additional S atom in a-Ta4N5, in one cell, at the highest saddle of the easiest endless path, with nearby atoms N 1.60, Ta 2.45, Ta 2.47, Ta 2.66, Ta 2.92, Ta 3.12 Å away, without zero-point energy by PBEsol on rescaled r²SCAN geometries (remark: not checked against measurements; a site's energy may be too low, if the glass itself settled; a most stable site has a host atom moved to another place, and a lower one may have been missed; for H in metallic glasses such barriers are mostly above the measured ones; a learned potential made the glass) => activation energy of diffusion 4.74 eV
additional F atom in a-Ta36Si14N50, in one cell, at the highest saddle of the easiest endless path, with nearby atoms Si 2.05, Ta 2.23, Ta 2.23, N 2.27, Ta 2.57 Å away, without zero-point energy by r2SCAN meta-GGA (remark: not checked against measurements; a cell of the glass isn't fully settled; the settled glass's own saddles weren't calculated, which makes the barrier unsure; a most stable site has a host atom moved to another place, and a lower one may have been missed; for H in metallic glasses such barriers are mostly above the measured ones; a learned potential made the glass) => activation energy of diffusion 2.61 eV
additional Cl atom in a-Ir45Ta55, in one cell, at the highest saddle of the easiest endless path, with nearby atoms Ta 2.33, Ta 2.36, Ta 2.38, Ta 2.46, Ir 2.51 Å away, without zero-point energy by PBEsol on rescaled r²SCAN geometries (remark: not checked against measurements; the glass itself settled at a site, which makes this unsure; a most stable site has a host atom moved to another place, and a lower one may have been missed; an unconverged hop may be higher; for H in metallic glasses such barriers are mostly above the measured ones; a learned potential made the glass) => activation energy of diffusion 3.32 eV
additional B atom in a-Ta2N, in one cell, at the highest saddle of the easiest endless path, with nearby atoms N 1.55, Ta 2.19, Ta 2.20, Ta 2.31, Ta 2.33, Ta 2.34, Ta 2.77 Å away, without zero-point energy by RPBE on rescaled r²SCAN geometries (remark: not checked against measurements; a most stable site has a host atom moved to another place, and a lower one may have been missed; an unconverged hop may be higher; for H in metallic glasses such barriers are mostly above the measured ones; a learned potential made the glass) => activation energy of diffusion 2.64 eV